Computed values

[DFT (PBEsol)] IrRhNi2 (P4mm), Cu_Ni (next to 4 Ir and 8 Ni), 1 out of 16: DOS near E_F (about ±0.4 eV) = 1.524 states/eV per atom, spin polarization around the Fermi energy = -6.88 %, largest atomic spin magnetic moment = 0.258 μB
[DFT (PBEsol)] EuCuOSe (P4/nmm): DOS near E_F (about ±0.4 eV) = 1.571 states/eV per atom, spin polarization around the Fermi energy = 86.18 %, largest atomic spin magnetic moment = 6.098 μB
[HISS] La3AlO (Pm-3m): DOS near E_F (about ±0.4 eV) = 0.474 states/eV per atom
[r2SCAN meta-GGA] Cr3Si-type Ti3Pt, As_Ti, 1 out of 24: DOS near E_F (about ±0.4 eV) = 1.076 states/eV per atom
[HSE06 hybrid DFT] Pt8Sb (C2/m): DOS near E_F (about ±0.4 eV) = 0.727 states/eV per atom
[MS-B86bl] Y3Ru4Bi (C2/m): DOS near E_F (about ±0.4 eV) = 0.619 states/eV per atom
[r2SCAN+SOC] Ti10Ga6C (P-31m): DOS near E_F (about ±0.4 eV) = 0.844 states/eV per atom
[DFT-LDA] YZrBi (I4/mmm): DOS near E_F (about ±0.4 eV) = 0.974 states/eV per atom
[HSE06 hybrid DFT] La2Rh4GaSn3 (P-4m2), neutral Ga_La, cell size N_atoms = 30: DOS near E_F (about ±0.4 eV) = 0.404 states/eV per atom
[r2SCAN meta-GGA] TiInNi2O6 (R3): DOS near E_F (about ±0.4 eV) = 0.205 states/eV per atom, spin polarization around the Fermi energy = 99.05 %, largest atomic spin magnetic moment = 1.363 μB, excess enthalpy over a mechanical mixture of R3c InNiO3 and R3c TiNiO3 = 10.81 meV atom⁻¹
[HSE06 hybrid DFT] TiNbZn2 (P4/mmm), neutral C_i, cell size N_atoms = 32: DOS near E_F (about ±0.4 eV) = 0.457 states/eV per atom
[DFT (PBEsol)] YScInAl (F-43m), neutral V_Y, cell size N_atoms = 32: DOS near E_F (about ±0.4 eV) = 0.610 states/eV per atom
[r2SCAN meta-GGA] ordered Hf0.125Ti0.875N (C2/m), O_N (site 2 of 4), x_O = 12.5%: DOS near E_F (about ±0.4 eV) = 0.412 states/eV per atom
[r2SCAN-L] D019 MoCo3 (P63/mmc), In substituting for Mo, 1 in 6: DOS near E_F (about ±0.4 eV) = 0.960 states/eV per atom, spin polarization around the Fermi energy = -15.38 %, net spin magnetic moment per cell = 8.536 μB, largest atomic spin magnetic moment = 0.628 μB
[DFT (PBEsol)] MgLa2Y (C2/m), Sn substituting for Mg, 1 in 8: DOS near E_F (about ±0.4 eV) = 1.171 states/eV per atom
[DFT (PBEsol)] AgTlVF6 (F-43m), neutral Vac_Tl, cell size N_atoms = 36: DOS near E_F (about ±0.4 eV) = 0.481 states/eV per atom, spin polarization around the Fermi energy = 98.16 %, net spin magnetic moment per cell = 3 μB, largest atomic spin magnetic moment = 0.597 μB